With PBEsol, we obtain for Na3V6N11 [P4bm] (at p = 12 GPa) a cell length a of 10.72 angstrom, a c-axis lattice parameter of 3.870 angstrom, a ρ of 3.948 g/cm3, an avg. NN distance rNN of 1.896 angstrom, a distance from sodium to the closest atom in its first coordination shell of 2.501 angstrom and a maximum distance from Na to its first-shell neighbors of 3.188 angstrom. With PET-MAD-S 1.6 (machine-learned potential), we obtain for IrPt3Si4 [Pm] (remark: without LO-TO splitting) a highest Γ-point phonon frequency of 405 cm⁻¹.